- rutile titania, Pd on the Ti site (Pd_Ti), charge +2, spin 1, about Cs symmetry, nucleus: O with 3 Ti at 1.91 to 2.10 Å, 2.7 Å from the atom with the most spin: HSE06 (remark: a lower, rearranged state exists) principal ¹⁷O hyperfine value (smallest in size) -0.42 MHz, principal ¹⁷O hyperfine value (middle in size) -8.86 MHz, principal ¹⁷O hyperfine value (largest in size) -10.4 MHz, core-polarization part of the isotropic ¹⁷O hyperfine coupling 4.94 MHz
- alpha-aluminum oxide, Ge–La defect pair (Ge_Al–La_Al), charge 0, spin 1/2, about C1 symmetry, nucleus: O with 3 Al at 1.87 to 2.00 Å and 1 Ge at 2.15 Å, 2.15 Å from the atom with the most spin: HSE06 (remark: this charge is never the stable one) principal ¹⁷O hyperfine value (smallest in size) -36.8 MHz, principal ¹⁷O hyperfine value (middle in size) -36.9 MHz, principal ¹⁷O hyperfine value (largest in size) -63.9 MHz, core-polarization part of the isotropic ¹⁷O hyperfine coupling 6.66 MHz
- monoclinic hafnia, C–Zr defect pair (C_O–Zr_Hf), charge +1, spin 1/2, on the O site with 3 Hf at a mean 2.08 Å, about C1 symmetry, nucleus: O with 2 Hf at 2.04 to 2.13 Å and 1 Zr at 2.10 Å, 2.74 Å from the atom with the most spin: HSE06 principal ¹⁷O hyperfine value (smallest in size) -2.45 MHz, principal ¹⁷O hyperfine value (middle in size) -2.79 MHz, principal ¹⁷O hyperfine value (largest in size) -14.7 MHz, core-polarization part of the isotropic ¹⁷O hyperfine coupling 3.10 MHz
- HfZrO4 in Pc, Sr on Hf's site next to a vacancy of O, polar orthorhombic phase, Hf and Zr in alternate (001) planes, charge -1, spin 1/2, on the O site with 2 Hf and 1 Zr at a mean 2.11 Å, about C1 symmetry, nucleus: O with 2 Hf at 2.03 to 2.23 Å and 1 Zr at 2.15 Å, 4.03 Å from the atom with the most spin: HSE06 principal ¹⁷O hyperfine value (smallest in size) -5.53 MHz, principal ¹⁷O hyperfine value (middle in size) -5.76 MHz, principal ¹⁷O hyperfine value (largest in size) -11.4 MHz, core-polarization part of the isotropic ¹⁷O hyperfine coupling 1.20 MHz
- monoclinic ZrO2 in P21/c, Se on O's site, charge +1, spin 1/2, on the O site with 3 Zr at a mean 2.09 Å, about C1 symmetry, nucleus: O with 3 Zr at 2.09 to 2.18 Å, 3.04 Å from the atom with the most spin: HSE06 (remark: this charge is never the stable one) principal ¹⁷O hyperfine value (smallest in size) -3.07 MHz, principal ¹⁷O hyperfine value (middle in size) -3.11 MHz, principal ¹⁷O hyperfine value (largest in size) -14.8 MHz, core-polarization part of the isotropic ¹⁷O hyperfine coupling 3.04 MHz